## pyrite-type magnesium ditelluride, +0.75% biaxial strain in the (111) plane
PET-OMat-S+D3(BJ) (machine-learned potential) results
lowest optical phonon at the zone centre (negative if imaginary): 57.80 cm⁻¹

## orthorhombic CsGeI2Br in Pmmm
PBE results
hole mass (harmonic mean over directions): 0.362 m_e